DFT results

We ran rev-vdW-DF2//r²SCAN+rVV10 on the etch step *WOF + *F → WOF2(g) (the W is an adatom, and takes F from the terrace) on W(110) with 8.0 F/nm² on the terrace (1.13 nm² cell) (remark: not checked against measurements; a higher saddle may lie on the way; other bonds change too; the saddle may be that of another motion) and found that its forward activation energy is 0.81 eV.

When the gas-phase reaction SiCp(NMe2)3 → Si(NMe2)3 + Cp is calculated with ωB97M(2)//PBE0-D3(BJ) (remark: not checked against measurements), the BDE at 298 K is 328.0 kJ/mol.

When a Zn atom (bonded to 4 O; 2.48 Å from the defect) at interstitial H (charge -1; as H on metal; nearest metals Zn at 1.7 Å, In at 2.0 Å, Zn at 2.5 Å, Ga at 3.1 Å and Zn at 3.1 Å) in amorphous In-Ga-Zn-O (In:Ga:Zn = 1:1:2) is calculated with LAK on r²SCAN geometries (remark: such values missed their lab check; a learned potential made the glass; usually not the lowest form at this charge), the electric quadrupole interaction constant C_Q(⁶⁷Zn) is 24.2 MHz.

We ran LAK on r²SCAN geometries on a Zn atom (bonded to 4 O; 3.93 Å from the defect) at interstitial H (charge -1; as H on metal; nearest metals Ga at 1.6 Å, In at 2.6 Å, Zn at 2.7 Å, In at 3.4 Å and Ga at 3.6 Å) in underdense amorphous InGaZnO$_{4}$ of density 4.75 g/cm³ (remark: such values missed their lab check; a learned potential made the glass; usually not the lowest form at this charge; the sign means little, as η is near 1) and found that its electric quadrupole interaction constant C_Q(⁶⁷Zn) is -25.7 MHz.

We ran RPBE at r²SCAN's lattice on Pd on Si's site next to interstitial H in diamond cubic Si in Fd-3m (charge -1, C1 but nearly Cs symmetry, local vibrational mode: the only one, mainly a stretch of Pd-H) (remark: the structure may be metastable in r2SCAN; the ground state's spin is unsure) and found that its ω$_{harm}$ (64-site cell, 1 k-point) is 1755 cm⁻¹.

When an ordered monolayer of the phosphonic acid C12H27O3P (R-PO(OH)2 → RPO3H* + ½ H2, R = dodecyl) on pristine Mo(110) (4.77 molecules per nm², 1 per cell) is calculated with BEEF-vdW on rev-vdW-DF2 geometries (remark: not checked against measurements), the reaction energy per molecule relative to the uncoated surface and gas-phase molecules (negative = favorable) is -3.08 eV and the substrate work function before coating is 4.79 eV.

When a C atom (in C2H6In; bonded to 3 H and In; one of 2 alike) of the adsorbed product of the step O-H* + InMe3 → O-InMe2* + CH4 on α-cristobalite SiO2(101) with 4.9 single silanols per nm² (coverage 0.61 per nm²) is calculated with r²SCAN on r²SCAN+rVV10 geometries (remark: the product may have lower forms), the Bader effective charge of carbon in the ground state is -0.39 e, the QTAIM charge of C in the presence of the core hole, including the hole's charge is -1.20 e and the gain in QTAIM electron population of the adsorbate due to the core hole (exaggerates the charge transfer) is 0.11.

When hydroxylated rutile SnO2(110), with 4.7 terminal OH and 4.7 bridging OH per nm², after adsorbing 1.6 HCl per nm² (1.29 nm² cell) is calculated with r²SCAN+rVV10 (remark: sensitive to the slab's thickness), the valence-band maximum (VBM) of the upper half-slab on the absolute vacuum scale is -7.51 eV and the CBM of the slab's upper half vs. vacuum is -5.34 eV.

When the reaction Ru(CH3C(O)CHC(CH2)O)(acac)(CO)2* → Ru(acac)(CO)2* + CH3C(O)CHC(CH2)O* on Ru(0001) precovered with 15.7 Si per nm² (1.59 nm² cell, acac: acetylacetonate) is calculated with r²SCAN+rVV10//rev-vdW-DF2 (remark: the same calculation in rev-vdW-DF2 missed its lab check on clean surfaces' barriers; an adsorbed state may be short-lived; the search may have missed a lower arrangement of the layer; the barrier may be far too high, as the top wasn't joined to the reactant; no saddle, as the path falls straight to the products; further bonds break past the saddle), the peak energy of the proposed reaction pathway with respect to the adsorbed reactant is 0.24 eV.

When half-Heusler MgPtSb in F$\bar{4}$3m is calculated with r²SCAN+SOC + Boltzmann transport (remark: the same calculation in r2SCAN missed its lab check), the electron mean free path at 295 K, ρλ/ρ$_{ph}$ is 10.4 nm and the current-weighted electron mean free path at 295 K is 11.0 nm.

We ran PBE0-D3(BJ)//ωB97X-D3(BJ) on the reaction InCl(PH$_{3}$)(g) → In(PH$_{3}$)(g) + Cl(g) (remark: not checked against measurements) and found that its D_0 is 4.41 eV.

When the reaction S(g) → S(surface) on S-covered Cu(110) at a coverage of 1.4 S atoms/nm², starting from the clean surface (0.72 nm² cell) is calculated with RPBE//r²SCAN+rVV10 (remark: r2SCAN+rVV10 missed its lab check), the mean differential reaction energy over the range from zero to this coverage is -4.30 eV.

When a surface Si atom (bonded to 3 Co and 3 Si, and to Cl of the adsorbate; level with the adsorbate-free surface's top heavy atom; one of 2 alike) beside reacted BCl3 (split into BCl2 (on Co and Si) and Cl (on Co and Si)) on CoSi$_{2}$(111) (bare, Si-Co-Si termination) (coverage 0.91 per nm²) is calculated with r²SCAN on r²SCAN+rVV10 geometries (remark: other products may be lower), the Bader effective charge of silicon in the ground state is 0.74 e, the QTAIM charge of Si in the presence of the core hole, including the hole's charge is -0.16 e and the difference between the highest and lowest initial-state Si 2p3/2 shifts of like atoms is 0.18 eV.

We ran r²SCAN ΔSCF on r²SCAN+rVV10 geometries on a C atom (in CH3AlCl; bonded to 3 H and Al) of reacted AlMe2Cl (split into CH3AlCl (on Ge) and CH3 (on Ge)) on bare Ge(100), with buckled dimers (p(2×2)) (coverage 0.78 per nm²) (remark: its lab check passed, but had no case like this; other products may be lower) and found that its carbon 1s ionisation energy referred to the adsorbate-free surface's vacuum level after calibration against a single measured line is 287.75 eV.

We ran DD-PBE0 on an O vacancy holding one H in amorphous In-Zn oxide (In:Zn = 5:1) (Fermi level at the conduction band minimum, against ½O2 and ½H2) (remark: a learned potential made the glass; not checked against measurements; some of its traps are shallow in r2SCAN, and may ionise in a larger cell) and found that its root-mean-square deviation of the formation energy from its site average, charge -1 is 0.65 eV.

We ran r²SCAN + transition-state theory on V_O in a-Ga-Zn-O (Ga:Zn = 1:2) (156-atom sample no. 1) (remark: a learned potential made the glass; not checked against measurements) and found that its lg(D / cm² s⁻¹) at 100 °C, Fermi level at E$_{C}$, with trapping at charge 0 is -19.7, its lg(D / cm² s⁻¹) at 200 °C, Fermi level at E$_{C}$, with trapping at charge 0 is -16.0, its lg(D / cm² s⁻¹) at 300 °C, Fermi level at E$_{C}$, with trapping at charge 0 is -13.6 and its lg(D / cm² s⁻¹) at 400 °C, Fermi level at E$_{C}$, with trapping at charge 0 is -11.9.